Simulation summary

cyclo[C(CH3)(SiCl2)CHCHCHCH] adsorbed on Si-terminated PtSi(011) (axes b < a < c); rev-vdW-DF2; minimum bond length from adsorbed-species silicon to surface platinum: 2.39 Å; minimum bond length from adsorbed-species carbon to surface silicon: 1.97 Å; longest C-C bond length in the adsorbate: 1.57 Å; r(C–Si) within the adsorbate: 1.89 Å; r(Si–Cl) within the adsorbate: 2.10 Å